Simulation summary

4-layer stack of BN in Ab Bc Cb Bc stacking, site letters run upward through the stack, cations lowercase and anions uppercase | HSE06 on r²SCAN+rVV10 geometries (remark: not checked against measurements) | valence-band maximum (VBM) at K vs. vacuum above the slab: -6.510 eV | contribution of layer 1 from the bottom to the valence band maximum: 100 % | contribution of layer 2 from the bottom to the valence band maximum: 0.00 % | contribution of layer 3 from the bottom to the valence band maximum: 0.00 % | contribution of layer 4 from the bottom to the valence band maximum: 0.00 % | E_C(M) − E_vac,top: -1.017 eV
a stack of WS2, MoS2 and WS2 (bottom to top) in AbA CaC AcA stacking, sites lettered from the bottom, anions in capitals, strained to a common lattice | optB86b-vdW (remark: not checked against measurements) | vacuum-aligned VBM (upper-side vacuum): -5.469 eV | conduction-band minimum (CBM) measured from the upper-surface vacuum level: -4.345 eV
4-layer stack of GaS in AbbA BccB AbbA BccB stacking, site letters run upward through the stack, cations lowercase and anions uppercase | rev-vdW-DF2 (remark: not checked against measurements) | vacuum-aligned VBM (upper-side vacuum): -5.927 eV | conduction-band minimum (CBM) measured from the upper-surface vacuum level: -4.180 eV
single-layer NbOBr2 with the NbOI2-type structure, biaxially strained by -4%, initialized in a polar state and then relaxed | r²SCAN+rVV10 (remark: not checked against measurements; it has no polar well) | valence-band maximum (VBM) at S vs. vacuum above the slab: -6.036 eV | conduction band minimum at Γ relative to the top vacuum level: -4.902 eV
a bilayer of WSSe (Se-W-S from the bottom) on MoSe2 in AbA BcB stacking, sites lettered from the bottom, anions in capitals, strained to a common lattice | rev-vdW-DF2 with spin-orbit coupling (remark: not checked against measurements) | valence-band maximum (VBM) at K vs. vacuum above the slab: -5.820 eV | contribution of layer 1 from the bottom to the valence band maximum: 1 % | contribution of layer 2 from the bottom to the valence band maximum: 99 % | CBM energy at 0.55 of the distance from Γ to K, referenced to the top-surface vacuum level: -4.796 eV | CBM weight on layer 1 from the bottom: 81 % | CBM weight on layer 2 from the bottom: 19 %
a bilayer of WSSe (S-W-Se from the bottom) on WSSe (Se-W-S from the bottom) in AbA CbC stacking, sites lettered from the bottom, anions in capitals | LDA (remark: not checked against measurements) | vacuum-aligned VBM (upper-side vacuum): -4.714 eV | conduction-band minimum (CBM) measured from the upper-surface vacuum level: -3.671 eV
single-layer GeSe with the SnS-type structure, uniaxial strain ε = +2% (armchair), other in-plane axis fixed, optimized from a polar initial guess | PBEsol with spin-orbit coupling (remark: not checked against measurements) | valence band maximum relative to the vacuum above (at 0.79 of the way from Γ to X): -4.413 eV | CBM energy at 0.80 of the distance from Γ to Y, referenced to the top-surface vacuum level: -3.511 eV
5-layer stack of WS2 in AbA CaC BcB CbC BcB stacking, site letters run upward through the stack, cations lowercase and anions uppercase | HSE06 on r²SCAN+rVV10 geometries (remark: not checked against measurements) | VB edge position at Γ relative to E_vac on the upper side: -5.502 eV | contribution of layer 1 from the bottom to the valence band maximum: 13 % | contribution of layer 2 from the bottom to the valence band maximum: 38 % | contribution of layer 3 from the bottom to the valence band maximum: 32 % | contribution of layer 4 from the bottom to the valence band maximum: 14 % | contribution of layer 5 from the bottom to the valence band maximum: 3 %
5-layer stack of WSe2 in AbA BcB CaC AcA CaC stacking, site letters run upward through the stack, cations lowercase and anions uppercase | rev-vdW-DF2 (remark: not checked against measurements) | vacuum-aligned VBM (upper-side vacuum): -5.104 eV | conduction-band minimum (CBM) measured from the upper-surface vacuum level: -4.065 eV
5-layer stack of MoS2 in AbA BcB AbA BcB CbC stacking, site letters run upward through the stack, cations lowercase and anions uppercase | LDA (remark: not checked against measurements) | vacuum-aligned VBM (upper-side vacuum): -5.451 eV | conduction-band minimum (CBM) measured from the upper-surface vacuum level: -4.638 eV
bilayer of GaSe-type Ga2SSe (Se-Ga-Ga-S from the bottom) on H-MoTe2 in AbA CbbC stacking, stacking sequence read from the bottom up, capital letters denote anions, lattice-matched by strain | rev-vdW-DF2 (remark: not checked against measurements) | vacuum-aligned VBM (upper-side vacuum): -5.392 eV | conduction-band minimum (CBM) measured from the upper-surface vacuum level: -4.432 eV
trilayer with MoSe2 outer layers and a WSe2 middle layer, arranged AbA CaC AcA starting from the lowest layer, stacking sequence read from the bottom up, capital letters denote anions, lattice-matched by strain | rev-vdW-DF2 with spin-orbit coupling (remark: not checked against measurements) | valence-band maximum (VBM) at K vs. vacuum above the slab: -5.144 eV | contribution of layer 1 from the bottom to the valence band maximum: 0.00 % | contribution of layer 2 from the bottom to the valence band maximum: 98 % | contribution of layer 3 from the bottom to the valence band maximum: 2 % | CBM energy at 0.56 of the distance from Γ to K, referenced to the top-surface vacuum level: -4.195 eV | CBM weight on layer 1 from the bottom: 22 %
a parallel bilayer of SnSe2 in AbC AbC stacking, sites lettered from the bottom, anions in capitals | HSE06 on r²SCAN+rVV10 geometries (remark: not checked against measurements) | valence band maximum at 0.29 of the way from Γ to M relative to the upper vacuum level: -6.495 eV | contribution of layer 1 from the bottom to the valence band maximum: 50 % | contribution of layer 2 from the bottom to the valence band maximum: 50 % | E_C(M) − E_vac,top: -5.145 eV | CBM weight on layer 1 from the bottom: 50 % | CBM weight on layer 2 from the bottom: 50 %
antiparallel HfS2/ZrS2 heterobilayer with AbC BaC stacking (HfS2 on top), stacking sequence read from the bottom up, capital letters denote anions, lattice-matched by strain | optB86b-vdW (remark: not checked against measurements) | vacuum-aligned VBM (upper-side vacuum): -6.504 eV | conduction-band minimum (CBM) measured from the upper-surface vacuum level: -5.511 eV
3-layer stack of α-In2Se3 (fourfold side down) in AbBcA BcCaB CaAbC stacking, site letters run upward through the stack, cations lowercase and anions uppercase | rev-vdW-DF2 (remark: not checked against measurements; rough, as the gap is nearly or fully closed) | vacuum-aligned VBM (upper-side vacuum): -6.482 eV | conduction-band minimum (CBM) measured from the upper-surface vacuum level: -6.563 eV
a 6-layer stack of H-MoTe2 in AbA BcB CaC AbA BcB CaC stacking, sites lettered from the bottom, anions in capitals | HSE06 on r²SCAN+rVV10 geometries (remark: not checked against measurements) | valence-band maximum (VBM) at K vs. vacuum above the slab: -5.208 eV | contribution of layer 1 from the bottom to the valence band maximum: 0.00 % | contribution of layer 2 from the bottom to the valence band maximum: 0.00 % | contribution of layer 3 from the bottom to the valence band maximum: 0.00 % | contribution of layer 4 from the bottom to the valence band maximum: 0.00 % | contribution of layer 5 from the bottom to the valence band maximum: 1 %
AlTe/α-In2Se3 heterostructure (GaSe-type monolayer on polar monolayer), 1×1 on 1×1 cells, the polar layer strained to fit, the polar layer's dipole towards GaSe-type AlTe, which lies on its fourfold side | rev-vdW-DF2 with spin-orbit coupling (remark: not checked against measurements) | VB edge position at Γ relative to E_vac on the upper side: -5.174 eV | contribution of layer 1 from the bottom to the valence band maximum: 100 % | contribution of layer 2 from the bottom to the valence band maximum: 0.00 % | conduction band minimum at Γ relative to the top vacuum level: -4.276 eV | CBM weight on layer 1 from the bottom: 80 % | CBM weight on layer 2 from the bottom: 20 %
AbBcBbA BcCaCcB-stacked bilayer WSi2N4 with parallel layer orientation, site letters run upward through the stack, cations lowercase and anions uppercase | rev-vdW-DF2 with spin-orbit coupling (remark: not checked against measurements) | VB edge position at Γ relative to E_vac on the upper side: -5.222 eV | contribution of layer 1 from the bottom to the valence band maximum: 92 % | contribution of layer 2 from the bottom to the valence band maximum: 8 % | CBM energy at the K point referenced to the top-surface vacuum level: -3.319 eV | CBM weight on layer 1 from the bottom: 0.00 % | CBM weight on layer 2 from the bottom: 100 %
a bilayer of MoSSe (S-Mo-Se from the bottom) in AbA CaC stacking, sites lettered from the bottom, anions in capitals | r²SCAN+rVV10 (remark: not checked against measurements) | VB edge position at Γ relative to E_vac on the upper side: -4.668 eV | contribution of layer 1 from the bottom to the valence band maximum: 84 % | contribution of layer 2 from the bottom to the valence band maximum: 16 % | CBM energy at the K point referenced to the top-surface vacuum level: -3.832 eV | CBM weight on layer 1 from the bottom: 0.00 % | CBM weight on layer 2 from the bottom: 100 %
nanosheet of InSe with 3 quadruple layers arranged as AbbA BccB CaaC, site letters run upward through the stack, cations lowercase and anions uppercase | HSE06 on r²SCAN+rVV10 geometries (remark: not checked against measurements) | valence band maximum at 0.13 of the way from Γ to M relative to the upper vacuum level: -6.006 eV | contribution of layer 1 from the bottom to the valence band maximum: 26 % | contribution of layer 2 from the bottom to the valence band maximum: 49 % | contribution of layer 3 from the bottom to the valence band maximum: 25 % | conduction band minimum at Γ relative to the top vacuum level: -4.373 eV | CBM weight on layer 1 from the bottom: 28 %
a bilayer of α-In2Se3-type Ga2S3 (fourfold side down) in AbBcA CaAbC stacking, sites lettered from the bottom, anions in capitals | rev-vdW-DF2 with spin-orbit coupling (remark: not checked against measurements) | valence band maximum at 0.31 of the way from Γ to M relative to the upper vacuum level: -6.959 eV | contribution of layer 1 from the bottom to the valence band maximum: 0.00 % | contribution of layer 2 from the bottom to the valence band maximum: 100 % | conduction band minimum at Γ relative to the top vacuum level: -6.639 eV | CBM weight on layer 1 from the bottom: 97 % | CBM weight on layer 2 from the bottom: 3 %
single-layer GeS with the SnS-type structure, biaxially strained by -4%, initialized in a polar state and then relaxed | r2SCAN (remark: not checked against measurements) | vacuum-aligned VBM (upper-side vacuum): -5.230 eV | conduction-band minimum (CBM) measured from the upper-surface vacuum level: -3.568 eV
α-In2Se3-like monolayer Ga2Se3, -2% equibiaxial strain, relaxation seeded with a polar structure, top/bottom metal coordination 6/4 | PBEsol (remark: not checked against measurements) | vacuum-aligned VBM (upper-side vacuum): -5.835 eV | conduction-band minimum (CBM) measured from the upper-surface vacuum level: -4.832 eV
parallel bilayer of Bi2Se3 on InSe in AbbA CaBcA stacking, stacking sequence read from the bottom up, capital letters denote anions, lattice-matched by strain | r²SCAN+rVV10 (remark: not checked against measurements) | VBM relative to the vacuum level above (at 0.12 of the way from Γ to K): -5.831 eV | contribution of layer 1 from the bottom to the valence band maximum: 56 % | contribution of layer 2 from the bottom to the valence band maximum: 44 % | conduction band minimum at Γ relative to the top vacuum level: -4.795 eV | CBM weight on layer 1 from the bottom: 9 % | CBM weight on layer 2 from the bottom: 91 %